formula & case & theory & remark & result \\
\hline
pristine W(110) & reaction [C6H5N]H* + Hf(NEtMe)4 → [C6H5N]Hf(NEtMe)3* + HNEtMe (Hf(NEtMe)4 = tetrakis(ethylmethylamido)hafnium) at a full inhibitor layer of aniline (bound by aniline → C6H6N* + ½ H2; 2.7 per nm²), lateral cell area: 1.48 nm² & r2SCAN+rVV10 & - & Bader atomic charge of the H atom taking part in the reaction, at the transition state 0.48 e; Bader atomic charge of the Hf atom taking part in the reaction, at the transition state 2.39 e \\
methylated amorphous SiO2 (a model of SiOCH), with 2.8 Si-CH3 and 1.4 OH per nm², carrying the product of O-H* + Mo(PhEt)2 → O-Mo(PhEt)(PhEt·H)* & H2 adsorbed, 1.45 nm² cell, gas at 10 Pa & transition-state theory on rev-vdW-DF2//r2SCAN+rVV10 & not checked against measurements; one patch of a glass that a learned potential made; the precursor's own reaction is doubtful; the slab may have a lower form & log10 of the equilibrium fractional coverage by the intact molecule at 250 °C, ignoring reactions -7.8 \\
amorphous Al2O3 with 7.2 OH per nm² & reaction O-H* + ZnEt2 → O-ZnEt* + C2H6 (ZnEt2 = diethylzinc) at a full inhibitor layer of aniline (bound by aniline + OH* → C6H6N* + H2O; 4.5 per nm²), less one molecule per cell,, 1.11 nm² cell & rev-vdW-DF2//r2SCAN+rVV10 & not checked against measurements; crowded by its periodic images; one patch of a glass that a learned potential made; the slab has a lower form & E_TS − E_IS, with the adsorbed state as initial state (IS) 1.01 eV \\
a-HfO2 (6.7 OH/nm²) & H2O adsorbed on a full inhibitor layer of aniline (bound by aniline + OH* → C6H6N* + H2O; 4.2 per nm²), lateral cell area: 1.19 nm² & transition-state theory on HSE06-D3(BJ)//r2SCAN+rVV10 & r2SCAN+rVV10 missed its lab check on layers' densities and losses; one patch of a glass that a learned potential made & Arrhenius desorption activation energy of the intact molecule at 250 °C 0.82 eV; log10(k_des/s⁻¹) for molecular desorption at 150 °C 6.5; log10(k_des/s⁻¹) for molecular desorption at 250 °C 8.4; log10(k_des/s⁻¹) for molecular desorption at 350 °C 9.6; log10(k_des/s⁻¹) for molecular desorption at 450 °C 10.5 \\
Si0.5Ge0.5(100) surface with each dimer's Si bearing OH and its Ge bearing H, on alternate sides of the dimer row & MoO2Cl2 adsorbed, lateral cell area: 1.22 nm² & r2SCAN+rVV10 & a lower, reacted state exists; one random arrangement of the alloy & Δμ per cell on adsorption (positive for positive end outward) -0.31 e Å; zero-point energy (ZPE) contribution to the adsorption energy 0.05 eV; adsorption entropy ΔS_ads at 250 °C and 1 bar, harmonic approximation -185 J/(mol K) \\
bare TiN(100) & (1,3-cyclohexadiene)(p-cymene)ruthenium adsorbed on a full inhibitor layer of acetylacetone (enol) (bound by Hacac → C5H7O2* + ½ H2; 3.4 per nm²), 1.78 nm² cell & optB88-vdW//r2SCAN+rVV10 & not checked against measurements; its electronic state is in doubt & E_ads of the molecule (negative = bound) -0.96 eV \\
bare Ru(0001) & reaction [C4H11O3Si]H* + HfCp(NMe2)3 → [C4H11O3Si]Hf(C5H5)(NMe2)2* + HNMe2 (HfCp(NMe2)3 = (cyclopentadienyl)tris(dimethylamido)hafnium) at a full inhibitor layer of butyltrihydroxysilane (bound by Si(nBu)(OH)3 → SiC4H11O3* + ½ H2; 5.1 per nm²), 1.57 nm² cell, gas at 10 Pa & transition-state theory on optB88-vdW//r2SCAN+rVV10 & not checked against measurements; from a constrained structure, not a true saddle; with estimated vibrations & Arrhenius activation energy of the reaction from the adsorbed state at 250 °C 4.03 eV; log10 of the rate constant from the adsorbed state in s⁻¹ at 250 °C -30.4; log10 of the reactive sticking coefficient at 250 °C -41.5 \\
pristine Cu(111) & reaction Si2Cl6 → Si(SiCl3)Cl2* + Cl* at a full inhibitor layer of aniline (bound by aniline → C6H6N* + ½ H2; 5.4 per nm²), surface cell area 1.48 nm², p = 10 Pa & transition-state theory on r2SCAN+rVV10 & not checked against measurements; a surface atom is drawn up, over an unknown barrier; from a constrained structure, not a true saddle; its electronic state is in doubt; the final products' energy is unknown; with estimated vibrations & lg(r_net / s⁻¹) per site, competing pathways excluded, T = 250 °C -27.4; lg(r_net / s⁻¹) per site, competing pathways excluded, T = 400 °C -21.3; lg(r_net / s⁻¹) per site, competing pathways excluded, T = 550 °C -17.4 \\
native oxide of molybdenum, modeled as amorphous MoO3 with 4.1 OH per nm² & Mo(C6H6)2 adsorbed, lateral cell area: 1.46 nm² & optB88-vdW//r2SCAN+rVV10 & not checked against measurements; a structure isn't fully relaxed; one patch of a glass that a learned potential made & E_ads of the molecule (negative = bound) -2.50 eV \\
4H-SiC(0001), with one H on each top Si atom & reaction Si-H* + MoCl5 → Si-MoCl4* + HCl, 0.98 nm² cell & HSE06-D3(BJ)//r2SCAN+rVV10 & r2SCAN+rVV10 missed its lab check on barriers; from a constrained structure, not a true saddle; on the hexagonally stacked one of this polytype's two terraces & E_TS − E_IS, with the adsorbed state as initial state (IS) 1.54 eV; transition-state energy relative to the separated reactants 0.97 eV \\
non-crystalline RuO2 skin on Ru(0001) carrying 3.8 OH groups per nm² (native oxide of ruthenium, modelled) & tetrakis(dimethylamido)titanium adsorbed, lateral cell area: 1.57 nm² & r2SCAN+rVV10 & includes a change of the surface's moments; includes a rearrangement of the surface; one patch of a glass that a learned potential made & Δμ per cell on adsorption (positive for positive end outward) 1.13 e Å; ΔΦ -1.29 eV; zero-point energy (ZPE) contribution to the adsorption energy 0.20 eV; adsorption entropy ΔS_ads at 250 °C and 1 bar, harmonic approximation -296 J/(mol K) \\
Si(100)-(2×1) with one Si–NH2 and one Si–H per dimer and all Si–NH2 sites along the same edge of the row & reaction Ru(tmm)(CO)3 → Ru(tmm)(CO)2* + CO (Ru(tmm)(CO)3 = tricarbonyl(trimethylenemethane)ruthenium), lateral cell area: 1.18 nm² & r2SCAN+rVV10 & this method missed its lab check on barriers & E_TS − E_IS, with the adsorbed state as initial state (IS) 1.71 eV; transition-state energy relative to the separated reactants 1.21 eV \\